{"formula": "PbNb₂O₆", "sg": "Pbcn", "xc": "GGA-PBEsol", "magnetic moment [Bohr magnetons per atom]": 0.00}
{"formula": "Zr₄Mo", "sg": "I4/m", "xc": "GGA-PBEsol", "calculated band gap E_g [eV]": 0.00}